First-principles data

clean (001) surface of C54-type TiSi2, reaction butanal → C4H7O* + H* (by C-H scission), 1.57 nm² supercell | r2SCAN+rVV10 (remark: this method missed its lab check on barriers; other bonds change too; the slab has a lower form) | transition-state energy (relative to the separated reactants): -1.64 eV
the sublimation 1/2 W2(O2CCF3)4(s) → WC4F6O4(g), molecules joined by long bonds, space group P-1, 1 formula unit per primitive cell, hypothetical packing copied from the Mo analogue | rev-vdW-DF2 (remark: this method missed its lab check on differences between like compounds; this functional's sublimation energies depend on the pseudopotentials) | static sublimation energy (no vibrations): 470.0 kJ/mol | sublimation enthalpy at 298 K: 462.4 kJ/mol